DFT results

Q: What does WC give for Ag5Li3 intermetallic (No. 123) (pressure: 9 GPa)?
A: The mean atomic volume is 14.6 Å^3/atom.